r²SCAN+U predicts that Ag2TiO3 (P63) has a density of 6.50 g cm⁻³ and a formation energy ΔE$_{cp}$ relative to the most competing phases of -9 meV per atom.